antiperovskite Ni3ZnN, constrained to the Mn3ZnN lattice by PBE -> magnetization M 0.00 μ_B/atom
RuBr3, sheet by HSEsol -> magnetization M 0.25 μ_B/atom
Mn2FeNbO6 (space group R3) by r2SCAN+rVV10 (remark: not the ground state) -> magnetization M 1.10 μ_B/atom
Heusler TiCo2Sn (space group Fm-3m) by LAK -> magnetization M 0.50 μ_B/atom [measured: saturation moment per atom = 0.5 μB (L2_1 Heusler)]